formula  space group  system  method  remark  result
Ga5Al3P5As3  P1, No. 1  neutral Al on the Ga site (AlGa) (site 4 of 5), relative to the pure elements, supercell of 32 atoms  SevenNet-l3i5 (machine-learned potential)  -  defect formation energy 0.0 eV
pentamagnesium digallide  C2/c, No. 15  Zn dopant on a Ga site (ZnGa), substituted fraction x = 1/8  DFT-PBEsol  -  density of states within about 0.4 eV of the Fermi level 0.345 states/eV per atom
PdPtSn  P-62m, No. 189  Ga dopant on a Pt site (GaPt), substituted fraction x = 1/9  r2SCAN+rVV10  -  density of states within about 0.4 eV of the Fermi level 0.260 states/eV per atom
La2AuGe  P4/mmm, No. 123  Cu dopant on an Au site (CuAu), substituted fraction x = 1/8  DFT-r2SCAN  -  density of states within about 0.4 eV of the Fermi level 0.751 states/eV per atom
LaBrI2  -  S dopant on a Br site (SBr) in a sheet, substituted fraction x = 1/8  DFT-HSE06  -  theoretical widest gap near the Fermi level 2.162 eV; theoretical gap between filled and empty levels 1.427 eV; net spin moment of the cell 1 μB
V2IrC  R3m  -  PBEsol+DMFT  -  largest lasting moment of a d shell in the paramagnet 0.126 μB; largest instantaneous moment of a d shell 1.773 μB; mass enhancement of the quasiparticles 1.137
A15 Mo3Sn  -  Pt dopant on a Mo site (PtMo), substituted fraction x = 1/24  DFT-PBEsol  -  density of states within about 0.4 eV of the Fermi level 0.635 states/eV per atom
La4YAl3O12  P-1  -  DFT-PBEsol  -  energy of mixing from LaYO3 and LaAlO3 in the Pnma structure 65.40 meV/atom
Sn2SiSe3S  Cm, No. 8  -  WC  doubtful: it includes the strain energy of another functional's geometry  energy of formation -0.4 eV/atom
V5Au  Cmmm, No. 65  Ag dopant on an Au site (Ag_Au), substituted fraction x = 1/4  TM  -  density of states within about 0.4 eV of the Fermi level 1.024 states/eV per atom
Zn3SSe2  I-4m2, No. 119  P dopant on a Se site (PSe), substituted fraction x = 1/10  DFT-r2SCAN  -  lattice constant a 3.930 Å; lattice constant c 16.66 Å; mean distance from the doped site to its 4 nearest neighbours 2.301 Å; change in volume per atom -0.903 %
Ti5Ru4Ga  P4/mmm, No. 123  -  r2SCAN-L  -  density of states within about 0.4 eV of the Fermi level 0.602 states/eV per atom
Pt2SSe3  -  In dopant on a Pt site (InPt) (next to 6 Se) in a sheet, substituted fraction x = 1/12  DFT-r2SCAN  -  substitution energy 0.5 eV
Pd2Si  P4/nmm  -  SevenNet-l3i5 (machine-learned potential)  without LO-TO splitting  top optical phonon 432 cm-1
Sr4Pt2Cd6Al7Ga  I-42m, No. 121  -  DFT-r2SCAN  doubtful  density of states within about 0.4 eV of the Fermi level 0.403 states/eV per atom
Hf2Zr4Nb2CN7  C2/m  close pair  DFT-PBEsol  -  density of states within about 0.4 eV of the Fermi level 0.359 states/eV per atom
MgAl2Se3S  Cm  -  DFT-r2SCAN  -  bulk modulus 43 GPa
K5AuBi2  R-3m  neutral K vacancy (next to 6 Bi and 8 K), 32-atom cell  DFT (LDA)  doubtful  net spin moment of the cell 0.001 μB; largest spin moment on one atom 0.000 μB
Ta3RhCo8  P2/m  Nb substituting for Ta (next to 10 Co and 2 Rh), 1 in 6  rev-vdW-DF2  -  density of states within about 0.4 eV of the Fermi level 1.033 states/eV per atom
In3Sn  I4/mmm, No. 139  Sb dopant on a Sn site (SbSn), substituted fraction x = 1/8  BEEF-vdW  doubtful  density of states within about 0.4 eV of the Fermi level 0.421 states/eV per atom
Nb2MoSe6  C2/m  -  DFT (LDA)  doubtful: the k-mesh, or the interpolation on it, may be too coarse  density of states within about 0.2 eV of the Fermi level 0.329 states/eV per atom
La2ZnSi  P21/m, No. 11  (010) face, thickness t = 4.1 Å  r2SCAN+SOC  -  work function 2.4 eV
chalcopyrite ZnSiAs2  I-42d  In substituting for Si, 1 in 8  DFT (LDA)  doubtful: it includes the strain energy of another functional's geometry  substitution energy 0.6 eV
NiAu2  I4/mmm, No. 139  -  DFT-PBEsol  -  bulk modulus 187 GPa